Simulation summary

single interstitial K atom in a-Ru72B28, relaxed from the largest voids, mean over sites by r²SCAN (remark: not checked against measurements; a learned potential made the glass; other atoms move most in some hops) → solution energy at the easiest hop's saddle (against bulk K) 6.98 eV
single interstitial Y atom in a-Ru46W28N26, relaxed from the largest voids, mean over sites by PBEsol on r2SCAN geometries (remark: the same calculation in r2SCAN missed its lab check; a learned potential made the glass; the glass settled further at some sites; an estimate, as the glass settled further at some sites; single hops understate the barrier to diffusion) → solution energy at the easiest hop's saddle (against bulk Y) -0.31 eV
single interstitial Ga atom in a-TiN, relaxed from the largest voids, mean over sites by r²SCAN (remark: this method missed its lab check; a learned potential made the glass; a lower path may be missing; other atoms move most in some hops; an estimate, as the glass settled further at some sites; the glass settled further at some sites; single hops understate the barrier to diffusion) → solution energy at the easiest hop's saddle (against bulk Ga) 3.14 eV
single interstitial Nb atom in a-W2C, relaxed from the largest voids, mean over sites by r²SCAN (remark: this method missed its lab check; a learned potential made the glass; some hops end in hardly any well; an estimate, as the glass settled further at some sites; single hops understate the barrier to diffusion) → solution energy at the easiest hop's saddle (against bulk Nb) 2.96 eV
single interstitial Ge atom in a-Zr41Si11N48, relaxed from the largest voids, mean over sites by r²SCAN (remark: this method missed its lab check; a learned potential made the glass; an estimate, as the glass settled further at some sites; single hops understate the barrier to diffusion) → solution energy at the easiest hop's saddle (against bulk Ge) 1.39 eV
single interstitial Ge atom in a-W2C, relaxed from the largest voids, mean over sites by PBEsol on r2SCAN geometries (remark: the same calculation in r2SCAN missed its lab check; a learned potential made the glass; an estimate, as the glass settled further at some sites; single hops understate the barrier to diffusion) → solution energy at the easiest hop's saddle (against bulk Ge) 3.16 eV
single interstitial K atom in a-Ta36Si14N50, relaxed from the largest voids, mean over sites by PBEsol on r2SCAN geometries (remark: the same calculation in r2SCAN missed its lab check; a learned potential made the glass; the glass settled further at some sites; an estimate, as the glass settled further at some sites; single hops understate the barrier to diffusion) → solution energy at the easiest hop's saddle (against bulk K) 3.25 eV
single interstitial Sb atom in a-Ti42C17N41, relaxed from the largest voids, mean over sites by RPBE on r2SCAN geometries (remark: the same calculation in r2SCAN missed its lab check; a learned potential made the glass; an estimate, as the glass settled further at some sites; some hops end in hardly any well; single hops understate the barrier to diffusion) → solution energy at the easiest hop's saddle (against bulk Sb) 3.51 eV
an extra La atom in amorphous TaN, relaxed from the largest voids, mean over sites by PBEsol on r2SCAN geometries (remark: the same calculation in r2SCAN missed its lab check; a learned potential made the glass; other atoms move most in some hops; some hops end in hardly any well; an estimate, as the glass settled further at some sites; single hops understate the barrier to diffusion) → solution energy at the easiest hop's saddle (against bulk La) 1.82 eV
single interstitial In atom in a-Ta4N5, relaxed from the largest voids, mean over sites by r²SCAN (remark: this method missed its lab check; a learned potential made the glass; other atoms move most in some hops; an estimate, as the glass settled further at some sites; single hops understate the barrier to diffusion) → solution energy at the easiest hop's saddle (against bulk In) 3.56 eV
single interstitial Mg atom in a-TaN, relaxed from the largest voids, mean over sites by RPBE on r2SCAN geometries (remark: the same calculation in r2SCAN missed its lab check; a learned potential made the glass; an estimate, as the glass settled further at some sites; some hops end in hardly any well; single hops understate the barrier to diffusion) → solution energy at the easiest hop's saddle (against bulk Mg) 2.14 eV
single interstitial La atom in a-Ru46W28N26, relaxed from the largest voids, mean over sites by RPBE on r2SCAN geometries (remark: the same calculation in r2SCAN missed its lab check; a learned potential made the glass; an estimate, as the glass settled further at some sites; a lower path may be missing; single hops understate the barrier to diffusion) → solution energy at the easiest hop's saddle (against bulk La) 1.26 eV
single interstitial In atom in a-TiN, relaxed from the largest voids, mean over sites by PBEsol on r2SCAN geometries (remark: the same calculation in r2SCAN missed its lab check; a learned potential made the glass; the glass settled further at some sites; single hops understate the barrier to diffusion) → solution energy at the easiest hop's saddle (against bulk In) 4.35 eV